Computed values

| Formula | Space group | Method | Result |
|---|---|---|---|
| Cd2(SO4)(OH)2 | P21/c | r²SCAN | mean electron effective mass 0.43 electron masses |
| Ag3GaS3 | P21/c | HSE | calculated band gap 1.31 eV |
| NaBiSnCl6 | P-31c | r2SCAN+rVV10 | volume 28.3 Å³ per atom |
| Y3Rh2Si3 | Cmcm | r²SCAN | electrons per atom (filled shells, Y 4d) 2.1; band centre from the Fermi level (filled shells, Y 4d) -2.48 eV; electrons per atom (filled shells, Rh 4d) 8.4; band centre from the Fermi level (filled shells, Rh 4d) -2.97 eV; electrons per atom (filled shells, Si 3p) 2.9; band centre from the Fermi level (filled shells, Si 3p) -3.00 eV |
| Bi3Se2S2Cl | C2/m | r2SCAN+rVV10 | mean electron effective mass 0.18 electron masses |
| Li10N3Br | P-6m2 | r²SCAN | electron mass (in the ab plane) 0.40 m_e; electron mass (along c) 0.36 m_e |
| Nb3FeB7 | Cmcm | r²SCAN | elastic constant (C44) 207 GPa; elastic constant (C55) 219 GPa; elastic constant (C66) 207 GPa |
| Cs2Hg2SnBr4 | I4/mmm | r2SCAN+rVV10 | electrons per atom (filled shells, Sn 5p) 2.0; electrons per atom (filled shells, Br 4p) 5.6; band centre from the Fermi level (filled shells, Br 4p) -3.21 eV |
| ScTaAl | P4/nmm | r²SCAN | interband ε2 (0.5 eV) 50; interband ε2 (0.75 eV) 36; interband ε2 (1 eV) 37; interband ε2 (1.25 eV) 27; interband ε2 (1.5 eV) 29; interband ε2 (2 eV) 18 |
| PaPuS4 | P4/mmm | HSE | calculated least direct gap 1.15 eV |
| wurtzite ZnS | P63mc | r²SCAN | mean Bader basin volume (Zn) 13.1 Å³; mean Bader basin volume (S) 26.1 Å³ |
| ordered LaPt2As1.5P0.5 | P-4m2 | r²SCAN | unscreened plasma energy of free electrons 3.82 eV; least unscreened plasma energy over polarisations 2.78 eV; lowest plasmon 13.45 eV; sunlight absorbed by an opaque piece 48 %; daylight through a 10 nm film 30 %; width of hyperbolic range 0.00 eV |